Calculated properties

Calculations on a neutral native strontium interstitial in orthorhombic SrGa4O7 [#31] (vs. pure elements, 48 atoms/cell) with LDA (remark: doubtful: it includes the strain energy of another functional's geometry) yield a defect formation enthalpy ΔH_f of -1.52 eV. Calculations on a neutral Sb vacancy in Au4GaSnSb2 [I4/mmm] (32-atom cell, from the pure elements) with HSE06 (remark: doubtful: it includes the strain energy of another functional's geometry) yield a defect formation enthalpy ΔH_f of 0.74 eV. Calculations on a neutral zinc-on-sulfur antisite defect (site 4 of 4) in orthorhombic ordered Mg0.4Zn0.6S0.8Se0.2 [#44] (vs. pure elements, 30 atoms/cell) with PBEsol yield a defect formation enthalpy ΔH_f of 4.96 eV. Calculations on a neutral calcium-on-titanium antisite defect in tetragonal CaTi2Ir2 [#139] (vs. pure elements, 25 atoms/cell) with r2SCAN yield a defect formation enthalpy ΔH_f of 2.02 eV. With HSE06, we obtain for a neutral vacant phosphorus site (site 1 of 4) in rhombohedral In2GaP3 [#146] (vs. pure elements, 24 atoms/cell) (remark: doubtful: it includes the strain energy of another functional's geometry) a defect formation enthalpy ΔH_f of 2.71 eV. With r²SCAN+D3(BJ), we obtain for a neutral As vacancy in Y4GaAsS2 [P2/m] (32-atom cell, from the pure elements) a defect formation enthalpy ΔH_f of 3.97 eV. With r²SCAN+SOC, we obtain for a neutral vacant arsenic site (site 2 of 2) in monoclinic La5YAs6 [#12] (vs. pure elements, 36 atoms/cell) (remark: doubtful: it includes the strain energy of another functional's geometry) a defect formation enthalpy ΔH_f of 3.74 eV. With HSE06, we obtain for a neutral Pt-on-Sc antisite (14-fold site) in Sc4Pt2PdAg [R-3m] (32-atom cell, from the pure elements) (remark: doubtful: it includes the strain energy of another functional's geometry) a defect formation enthalpy ΔH_f of 0.22 eV.